Within r²SCAN, dihafnium sulfide [P63/mmc] is found to have an intermediate-to-maximum principal plasma frequency ratio of 0.98, a solar absorptance of a flat surface of 53 %, a luminous transmittance in daylight (10 nm film) of 25 %, a negative of the ratio of the real to the imaginary part of the permittivity at 633 nm of 0.00, a spectral reflectance at 633 nm of 51 % and a reflectance contrast between polarisations at 633 nm of 14 points.
titanium diphosphate [P21] was studied in r2SCAN+U, where its average volume per atom equals 13.1 A^3/atom.
Within r²SCAN, AgBe2GaSe4 (silver beryllium gallium selenide) [I-42m] is found to have a lattice contribution to the thermal conductivity at 300 K, maximized over direction (Boltzmann equation, r2SCAN functional) of 6.01 W/mK.
Ba2ZnAs2 (barium zinc arsenide) [Ibam] was studied in ensemble Monte Carlo (on r2SCAN's valleys corrected by HSE06), where its transient electron drift velocity averaged over the initial 50 nm at 100 kV/cm equals 0.40 10⁷ cm/s and its drift velocity of electrons in an electric field of 100 kV/cm equals 0.41 10⁷ cm/s.
Within G₀W₀@r2SCAN, Pt2InTe3 [P-3m1] is found to have a G0W0 electron lifetime at 2 eV of 8.5 fs, an inelastic mean free path of electrons at 2 eV from one-shot GW of 4.4 nm, an inelastic mean free path of electrons at 5 eV from one-shot GW of 1.49 nm, a G0W0 quasiparticle lifetime of holes 2 eV below the Fermi level of 14.8 fs and a hole λ_inel (2 eV, G₀W₀) of 5.4 nm.
MgCd4Se5 [P3m1] was studied in HSE, where its net magnetization equals 0.00 μB/atom.
Within r²SCAN, the (001) surface plane of Ti-Ta-Rh compound Ti6TaRh5 [Immm] is found to have an E_surf of 1.98 J/m^2.
When Mg2SiO4 (Imma) is measured, the formation enthalpy is -2139 kJ/mol (wadsleyite, 298 K). wadsleyite (dimagnesium silicate) [Imma] was studied in r²SCAN, where its heat of formation equals -3.04 eV atom⁻¹.